Calculated properties

crystal	case	method	remark	result
clean monoclinic ZrO₂(001)	ordered monolayer of the phosphonic acid C12H27O3P (R-PO(OH)2 → RPO3H* + H*, R = dodecyl, H* on a surface anion)	BEEF-vdW on rev-vdW-DF2 geometries	not checked against measurements; the surface may rebuild to a lower form; a small difference, which magnifies errors; at one density or more, includes a rearrangement of the surface; at one density or more, protons moved, so the layer isn't quite the equation's product	reaction energy per added molecule (on going from 2.48 to 3.73 per nm², negative if favourable) -2.9 eV
adsorbate-free NiAl(110)	ordered monolayer of C6H6O (R-OH → RO* + ½ H2, R = phenyl)	rev-vdW-DF2	not checked against measurements; a small difference, which magnifies errors	reaction energy per added molecule (on going from 3.46 to 4.33 per nm², negative if favourable) -1.5 eV
β-Ga₂O₃, clean (010) surface	ordered monolayer of the amine C8H19N (R-NH2 → RNH2*, R = octyl)	optB88-vdW on rev-vdW-DF2 geometries	not checked against measurements; the uncoated surface has a lower, rebuilt form; a small difference, which magnifies errors; at one density or more, includes a rearrangement of the surface	reaction energy per added molecule (on going from 1.46 to 2.91 per nm², negative if favourable) -2.2 eV; reaction energy per added molecule (on going from 2.91 to 4.37 per nm², negative if favourable) -2.3 eV
bare rutile GeO2(110)	ordered monolayer of the amine C18H39N (R-NH2 → RNH2*, R = octadecyl)	r2SCAN+rVV10 on rev-vdW-DF2 geometries	not checked against measurements; sensitive to the slab's thickness; a small difference, which magnifies errors	reaction energy per added molecule (on going from 2.80 to 3.74 per nm², negative if favourable) -2.3 eV
Ta(110) (clean surface)	ordered monolayer of the sulfonic acid C6H6O3S (R-SO3H → RSO3* + ½ H2, R = phenyl)	rev-vdW-DF2	not checked against measurements; a small difference, which magnifies errors; at one density or more, a ring has leant over, and binds through its carbons	reaction energy per added molecule (on going from 3.72 to 4.35 per nm², negative if favourable) 1.4 eV
bare CoSi2(111), ending in a Si-Co-Si trilayer	ordered monolayer of the phosphonic acid C18H39O3P (R-PO(OH)2 → RPO3H* + ½ H2, R = octadecyl)	BEEF-vdW on rev-vdW-DF2 geometries	not checked against measurements; a small difference, which magnifies errors; at one density or more, a proton has passed between the heads, so the equation gives their average form; at one density or more, includes a rearrangement of the surface	reaction energy per added molecule (on going from 3.28 to 4.10 per nm², negative if favourable) -3.1 eV
bare monoclinic HfO2(001)	ordered monolayer of the thiol C11H25NS (R-SH → RS* + H*, R = 11-aminoundecyl, H* on a surface anion)	r2SCAN+rVV10 on rev-vdW-DF2 geometries	not checked against measurements; the surface may rebuild to a lower form; a small difference, which magnifies errors	reaction energy per added molecule (on going from 2.53 to 3.79 per nm², negative if favourable) -3.0 eV
bare tetragonal SrTiO3(001), TiO2-ended	ordered monolayer of the carboxylic acid C13H26O2 (R-COOH → RCOO* + H*, R = dodecyl, H* on a surface anion)	r2SCAN+rVV10 on rev-vdW-DF2 geometries	not checked against measurements; a small difference, which magnifies errors	reaction energy per added molecule (on going from 3.30 to 4.95 per nm², negative if favourable) -2.0 eV